Calculated properties

## WZn7 (space group I4/mmm)
PBEsol results
calculated density: 9.617 g/cm^3
average distance from each atom to its closest neighbor: 2.642 Å
lattice parameter along the a axis: 3.851 Å
lattice parameter c: 14.94 Å
mean bond length between the Zn site and its 12 nearest neighbours: 2.694 Å

## P4SiSe8 (space group F-43m)
r2SCAN results
calculated density: 4.218 g/cm^3
average distance from each atom to its closest neighbor: 2.383 Å
lattice parameter along the a axis: 10.73 Å
mean bond length between the P site and its 9 nearest neighbours: 2.900 Å

## Ni2Pt2Ge3Si (space group Pm, #6)
r2SCAN results
calculated density: 10.73 g/cm^3
average distance from each atom to its closest neighbor: 2.381 Å
lattice parameter along the a axis: 5.402 Å
unit cell dimension b: 3.572 Å
lattice parameter c: 6.043 Å
lattice parameter β (conventional cell): 90.07 degrees

## Y3GaO6 (space group R3)
r2SCAN results
calculated density: 5.488 g/cm^3
average distance from each atom to its closest neighbor: 2.088 Å
lattice parameter along the a axis: 5.591 Å
lattice parameter c: 14.50 Å
mean bond length between the Ga site and its 6 nearest neighbours: 2.040 Å

## LuLiCs2I6 (space group P4/mmm, #123), P4/mmm-ordered, unlike-pair fraction 67%
HSE06 results
calculated density: 4.613 g/cm^3
average distance from each atom to its closest neighbor: 3.217 Å

## Cu3Ni3Zr2 (space group R32, #155)
r2SCAN results
calculated density: 8.345 g/cm^3
average distance from each atom to its closest neighbor: 2.486 Å
lattice parameter along the a axis: 7.121 Å
lattice parameter c: 7.465 Å
mean bond length between the Zr site and its 12 nearest neighbours: 2.707 Å

## Ti3SiGe (space group Cmcm, #63)
r2SCAN results
calculated density: 4.881 g/cm^3
average distance from each atom to its closest neighbor: 2.505 Å
lattice parameter along the a axis: 4.072 Å
unit cell dimension b: 9.388 Å
lattice parameter c: 8.696 Å
mean bond length between the Ge site and its 6 nearest neighbours: 2.500 Å

## ordered Sn1.25Si0.75Pb (space group P3m1, #156)
r2SCAN results
calculated density: 6.311 g/cm^3
average distance from each atom to its closest neighbor: 2.717 Å
lattice parameter along the a axis: 4.507 Å
lattice parameter c: 22.53 Å
mean bond length between the Pb site and its 4 nearest neighbours: 2.823 Å

## ScSb (space group P63/mmc), started as NiAs type
r2SCAN results
calculated density: 5.328 g/cm^3
average distance from each atom to its closest neighbor: 2.962 Å
lattice parameter along the a axis: 4.156 Å
lattice parameter c: 6.946 Å
shortest distance between scandium and a neighbouring atom: 2.962 Å

## Ta3WAs4 (space group Pm)
r2SCAN results
calculated density: 12.20 g/cm^3
average distance from each atom to its closest neighbor: 2.559 Å

## SnCdLi2S4 (space group I-42m, #121)
r2SCAN results
calculated density: 3.419 g/cm^3
average distance from each atom to its closest neighbor: 2.429 Å
lattice parameter along the a axis: 5.666 Å
lattice parameter c: 11.29 Å
mean bond length between the Li site and its 4 nearest neighbours: 2.422 Å

## Co2BaCl6 (space group P-31m, #162)
r2SCAN results
calculated density: 3.355 g/cm^3
average distance from each atom to its closest neighbor: 2.498 Å
lattice parameter along the a axis: 6.387 Å
lattice parameter c: 6.554 Å
mean bond length between the Cl site and its 2 nearest neighbours: 2.425 Å

## La2SbSe (space group Fd-3m, #227)
PBEsol results
calculated density: 6.535 g/cm^3
average distance from each atom to its closest neighbor: 3.096 Å
lattice parameter along the a axis: 12.48 Å

## NiAs-type ScTe (space group P63/mmc), -0.8% uniaxial strain along [11-20]
r2SCAN results
calculated density: 5.585 g/cm^3
average distance from each atom to its closest neighbor: 2.948 Å
minimum first-shell distance around Sc: 2.948 Å
longest Sc bond length in the first coordination shell: 2.953 Å
strain averaged over the two transverse directions: 0.233 %
experiment: unstrained ScTe (hexagonal, P63/mmc): density = 5.65 g/cm³ (298 K)

## Ba2Mn3O5 (space group Immm)
r2SCAN results
calculated density: 5.864 g/cm^3
average distance from each atom to its closest neighbor: 2.175 Å
lattice parameter along the a axis: 3.760 Å
unit cell dimension b: 4.144 Å
lattice parameter c: 18.88 Å
average first-shell bond length around the Mn site: 2.089 Å

## Pt2NiAl3 (space group Ibam)
r2SCAN results
calculated density: 8.928 g/cm^3
average distance from each atom to its closest neighbor: 2.517 Å
lattice parameter along the a axis: 5.774 Å
unit cell dimension b: 11.49 Å
lattice parameter c: 5.939 Å

## TiNb5Si3 (space group R3)
r2SCAN results
calculated density: 6.258 g/cm^3
average distance from each atom to its closest neighbor: 2.524 Å
lattice parameter along the a axis: 5.852 Å
lattice parameter c: 16.02 Å
mean bond length between the Si site and its 6 nearest neighbours: 2.531 Å

## Pd3Ba2O5 (space group Cmmm, #65)
PBEsol results
calculated density: 7.181 g/cm^3
average distance from each atom to its closest neighbor: 2.161 Å
lattice parameter along the a axis: 4.035 Å
unit cell dimension b: 20.63 Å
lattice parameter c: 3.745 Å
mean bond length between the Pd site and its 4 nearest neighbours: 2.021 Å

## B20 AlPt (space group P2_13, #198), -1.6% [001] uniaxial strain
r2SCAN results
calculated density: 12.78 g/cm^3
average distance from each atom to its closest neighbor: 2.572 Å
minimum first-shell distance around Pt: 2.572 Å
longest Pt bond length in the first coordination shell: 2.621 Å
strain averaged over the two transverse directions: 0.513 %
experiment: unstrained AlPt (P213): density = 12.8 g/cm³ (X-ray)

## Zr3STe5 (space group P3m1)
rev-vdW-DF2 results
calculated density: 6.088 g/cm^3
average distance from each atom to its closest neighbor: 2.829 Å
lattice parameter along the a axis: 3.880 Å
lattice parameter c: 19.75 Å
average first-shell bond length around the Zr site: 2.833 Å

## SnZn2Rh4Fe (space group P4/mmm, #123)
PBEsol results
calculated density: 10.71 g/cm^3
average distance from each atom to its closest neighbor: 2.609 Å
lattice parameter along the a axis: 4.281 Å
lattice parameter c: 6.064 Å
mean bond length between the Rh site and its 14 nearest neighbours: 2.797 Å

## blue gold (In2Au), (110) in-plane biaxial strain of +1.5%
r2SCAN results
calculated density: 9.835 g/cm^3
average distance from each atom to its closest neighbor: 2.848 Å
minimum first-shell distance around In: 2.848 Å
longest In bond length in the first coordination shell: 2.874 Å
strain component in the direction normal to (110): -1.622 %
experiment: unstrained In2Au (Fm-3m): density = 10.3 g/cm³

## AlCo2Mn (space group Fm-3m, #225), (110) in-plane biaxial strain of -0.8%
PBEsol results
calculated density: 7.545 g/cm^3
average distance from each atom to its closest neighbor: 2.415 Å
minimum first-shell distance around Al: 2.416 Å
longest Al bond length in the first coordination shell: 2.436 Å
strain component in the direction normal to (110): 0.482 %

## ULi2O4 (space group I4/mmm, #139)
r2SCAN results
calculated density: 5.375 g/cm^3
average distance from each atom to its closest neighbor: 1.930 Å
lattice parameter along the a axis: 4.345 Å
lattice parameter c: 10.34 Å
average first-shell bond length around the Li site: 1.819 Å

## MgSnCd3Se5 (space group R3m, #160)
r2SCAN results
calculated density: 6.217 g/cm^3
average distance from each atom to its closest neighbor: 2.839 Å
lattice parameter along the a axis: 4.041 Å
lattice parameter c: 49.57 Å
mean bond length between the Mg site and its 6 nearest neighbours: 2.785 Å

## TiScP2 (space group R-3m, #166)
PBEsol results
calculated density: 3.919 g/cm^3
average distance from each atom to its closest neighbor: 2.517 Å
lattice parameter along the a axis: 3.580 Å
lattice parameter c: 17.72 Å
mean bond length between the Ti site and its 6 nearest neighbours: 2.492 Å

## NbNO2F6 (space group C2/m, #12), pressurized to 0.5 GPa
r2SCAN+D3(BJ) results
calculated density: 3.263 g/cm^3
minimum first-shell distance around F: 1.895 Å

## Rh2Ir3Cr (space group Amm2, #38)
r2SCAN results
remark: doubtful
calculated density: 16.94 g/cm^3

## Nb4Mn4Ni4Tl3Ga (space group P-43m)
PBEsol results
remark: not the ground state
calculated density: 10.81 g/cm^3
average distance from each atom to its closest neighbor: 2.592 Å
lattice parameter along the a axis: 6.142 Å
mean bond length between the Tl site and its 8 nearest neighbours: 2.704 Å

## Cs4RbKAs2 (space group P-62m)
HSE06 results
calculated density: 3.636 g/cm^3
average distance from each atom to its closest neighbor: 3.661 Å
lattice parameter along the a axis: 10.52 Å
lattice parameter c: 11.53 Å
mean bond length between the As site and its 11 nearest neighbours: 3.836 Å

## BiSnCuSb (space group Pm, #6)
PBEsol results
calculated density: 7.062 g/cm^3
average distance from each atom to its closest neighbor: 2.624 Å
lattice parameter along the a axis: 7.445 Å
unit cell dimension b: 4.322 Å
lattice parameter c: 7.497 Å
lattice parameter β (conventional cell): 90.17 degrees

## Bi3Cd4Na (space group P4/mmm, #123)
r2SCAN results
calculated density: 7.262 g/cm^3
average distance from each atom to its closest neighbor: 3.094 Å
lattice parameter along the a axis: 4.726 Å
lattice parameter c: 11.26 Å
mean bond length between the Na site and its 20 nearest neighbours: 4.210 Å